First-principles data

compound; symmetry; case; method; density of states within about 0.4 eV of the Fermi level [states/eV per atom]
Hf5Ti2C7; P-1, #2; Va_Hf⁰ (site 3 of 3), 42-atom cell; DFT-PBEsol; 0.254